Calculated properties

compound  system  theory  remark  shortest Cl(adsorbate)–Ta(surface) bond length [Å]  longest Cl–Ta bond length to the surface [Å]  vertical position with respect to the top non-H surface atom prior to adsorption [Å]
pristine Ta(110)  Cl atom (bonded to 3 Ta of the surface; one of 2 alike) of the adsorbed product of the step WCl4* → WCl3* + Cl* (earlier: WCl5 dissociates at its bond to Cl), coverage 0.81 per nm²  r2SCAN+rVV10  the product may have lower forms  2.55  2.62  1.9